When a vacancy of O next to a vacancy of O in θ-Al2O3 in C2/m (charge +1, spin 1/2, on the O site with 3 Al at a mean 1.83 Å and the O site with 3 Al at a mean 1.79 Å, about C1 symmetry, nucleus: Al with 5 O at 1.84 to 1.98 Å, 3.32 Å from the atom with the most spin) is calculated with DD-PBE0 on HSE06 geometries (remark: this charge is never the stable one; the isotropic part lacks core polarization), the a_iso(²⁷Al) is 74.3 MHz and the ²⁷Al anisotropic hyperfine constant b (A∥ = a + 2b) is 7.54 MHz.